Bi2Si3O9 (P63/m) by TASK => direction-averaged hole mass m_h (harmonic mean) 2.193 mₑ
BaMgAg2As2O8 (P-3), on the lattice of BaMgAg2V2O8 by LAK (remark: doubtful) => direction-averaged hole mass m_h (harmonic mean) 2.063 mₑ
CaHfN2 (Pmmn) by GGA-PBEsol => direction-averaged hole mass m_h (harmonic mean) 0.582 mₑ
C14H12Cl6Si2 (P-1), +1% biaxial strain parallel to (001) by rVV10 (remark: doubtful) => direction-averaged hole mass m_h (harmonic mean) 6.592 mₑ